Compound & Space group & System & Theory & Remark & Result \\
\hline
L21 Co₂HfAl & - & (331)-oriented surface & r²SCAN & - & surface energy 2.6 J/m² \\
platinum selenide Pt₃Se₄ & R3̄m & (0001)-oriented surface & the study of adsorption in HSE06 (starting from r2SCAN+rVV10's structures) & - & adsorption energy of OH by HSE06 1.19 eV; adsorption energy of O by HSE06 2.42 eV; adsorption energy of O less that of OH by HSE06 1.23 eV \\
yttrium aluminum nitride Y₃AlN₂ & P6₃/mmc & (202̄1)-oriented surface & r2SCAN+rVV10 & - & surface energy 1.4 J/m² \\
CuAlTeS & Cc & - & r²SCAN & - & density 4.63 g/cm³; energy above competing phases 45 meV/atom; cohesive energy 3.83 eV/atom \\
Ti4Cr2Ge5 & Ibam & - & r²SCAN & - & shear modulus 93 GPa; Young's modulus 221 GPa \\
Mg₂CdTeO₆ & R3 & (0001)-oriented surface & r²SCAN & - & surface energy 0.8 J/m² \\
SmCuPb & P63mc & - & r²SCAN & 4f levels left out & theoretical band gap 0.0 eV \\
Cd3ZnSe4 & I-42m & - & r2SCAN+rVV10 & - & hole mass in the lightest direction 0.71 mₑ; hole mass in the heaviest direction 0.75 mₑ; distance from the holes' edge to the other spin's 0.00 eV; holes' distance to the next band at their edge 0.00 eV \\
olivine-type CaMgGeO₄ & - & - & r2SCAN+U & - & density 3.73 g/cm³; energy above competing phases 0 meV/atom \\
Mn2Al5 & P63/mmc & - & r²SCAN & - & spin polarisation of the current, negative for the minority spin 0.00 %; lowest plasma frequency of any direction 1.92 eV; highest plasma frequency of any direction 2.05 eV; resistivity times mean free path 40.5 10⁻¹⁶ Ω m²; resistivity times mean free path, along the best axis 36.1 10⁻¹⁶ Ω m²; resistivity times mean free path, along the worst axis 43.1 10⁻¹⁶ Ω m² \\
Ca₂Ag₇ intermetallic & Cmcm & (110)-oriented surface & RPBE & on (110), next to Ag and Ca & barrier to splitting adsorbed N2 in RPBE 4.18 eV; barrier to splitting gaseous N2 in RPBE 4.05 eV; energy of N2's fragments side by side in RPBE 3.12 eV; transition-state energy for splitting N2 in RPBE 4.047 eV \\
GaSb15Br48 & Cm & (11-1) surface & r2SCAN+rVV10 & - & surface energy 0.2 J/m² \\
Nb₁₆V₁₅O₇₆(AsO₄) & Cm & - & r²SCAN & - & volume 16 Å³ per atom \\
bismuth telluride Bi₃Te₄ & R3̄m & - & r2SCAN+rVV10 & - & density 7.83 g/cm³; energy above competing phases 68 meV/atom; cohesive energy 2.71 eV/atom; states at Fermi level 0.47 per eV per atom \\
Heusler Rh₂MnSn & Fm3̄m & double counting: fixed, kelvin: 600 & r2SCAN+DMFT at 600 K with a fixed double counting, paramagnetic & - & paramagnet's gap by DMFT 0.0 eV; paramagnet's largest lasting local moment along one axis by DMFT 3.98 μB; largest instantaneous local moment along one axis by DMFT 4.08 μB \\
Ca6Mg2O & Fm-3m & - & r2SCAN+rVV10 & - & bulk modulus 30 GPa \\
Ba16PbMn7I48 & P-1 & - & r2SCAN+U+rVV10 & the magnetic order is undecided & net magnetic moment 0.1 μB per atom \\
lead titanium oxide Pb₃TiO₆ & C2/m & - & r²SCAN & - & formation energy -1.8 eV per atom \\
yttrium silver aluminum oxide Y₂₄AgAl₇O₄₈ & Cm & (111)-oriented surface & r²SCAN & - & surface energy 1.4 J/m² \\
Sc3InS6 & R3 & - & r2SCAN+rVV10 & - & bulk modulus 89 GPa \\
CaCl2-type calcium bromide & Pnnm & - & HSE & - & theoretical least direct gap 5.93 eV \\
scandium zirconium nitride Sc₂Zr₃N₄ & P3̄m1 & dilute Mn impurity & r²SCAN & - & heat of solution of Mn 1.08 eV; heat of solution of Mn at saturation 1.25 eV; change of volume by one atom of Mn -5.8 Å³ \\
bismuth tin molybdenum oxide Bi₁₆Sn₁₅MoO₅₆ & P1̄ & - & r²SCAN & - & formation energy -1.6 eV per atom \\
potassium lithium gallium arsenide K₂LiGaAs₂ & Ibam & - & r2SCAN+rVV10 & - & static permittivity that screens a point charge 11.2 \\
calcium copper selenide CaCu₃Se₃ & R3̄ & (112̄6)-oriented surface & r²SCAN & - & work function 5.2 eV \\
scandium nickel germanide ScNiGe & Pnma & (101)-oriented surface, without spin polarization & r²SCAN & - & work function 3.5 eV \\
VO(AsO4) & P21/c & - & DD-r2SCANH with spin-orbit coupling & - & theoretical band gap 4.9 eV \\
lithium hafnium nitride LiHf₃N₄ & Pm3̄m & - & r²SCAN & - & volume 11 Å³ per atom \\
Ti₃GeN₂ & P6₃/mmc & (101̄0)-oriented surface & BEEF-vdW, on RPBE's structures & - & adsorption energy of H by BEEF-vdW 0.16 eV \\
FePd₇ intermetallic & Fm3̄m & (111)-oriented surface & RPBE & - & adsorption energy of C by RPBE 2.53 eV \\
Sr2BeO3 & C2/c & - & r2SCAN+rVV10 & - & net magnetic moment 0.0 μB per atom \\
MgAl2GeN4 & I-42m & - & r²SCAN & - & binding energy of a hydrogen-like donor 77.1 meV; orbital radius of a hydrogen-like donor 11.2 Å; static permittivity that screens a point charge 8.3 \\